Calculated properties

With ωB97M-V/C-PCM//B3LYP-D4, we obtain for the aqueous cleavage of the Si-O bond of SiF-O at a corner of the cage Si4O6, whose other corners bear H (a cluster model of SiO2) by OH⁻ (3 further explicit waters, etchant at 1 mol/L, associative path) (remark: this method missed its lab check) a Gibbs energy barrier at 25 °C (largest rise from the reactants or any minimum reached first) of 41.2 kJ/mol and a log10 of the Eyring rate per bond in s⁻¹ (25 °C, 1 mol/L of etchant) of 5.6.